Calculated properties

Mn2CaP2 (0001) (P-3m1, no. 164), terminated by half a layer of Ca over P; r2SCAN (remark: The ionisation energy lies outside the usual range, so it may be wrong); unoccupied surface-state depth (E_c − E_ss) 0.49 eV; isotropic surface stress f (tensile positive) -0.6 N/m
β-ZnP2 (P21/c), (001) surface, ending in P over P and ZnP; r2SCAN; unoccupied surface-state depth (E_c − E_ss) 0.52 eV; isotropic surface stress f (tensile positive) -0.5 N/m
Ca2Ba3Si2N6 (11-1) (C2/c, no. 15), terminated by half a layer of Ca over N; r2SCAN; unoccupied surface-state depth (E_c − E_ss) 1.01 eV; isotropic surface stress f (tensile positive) 1.3 N/m
Ga2Ca3O6 (101) (I4/mmm, no. 139), terminated by GaO over O; r2SCAN; unoccupied surface-state depth (E_c − E_ss) 0.13 eV; isotropic surface stress f (tensile positive) 2.0 N/m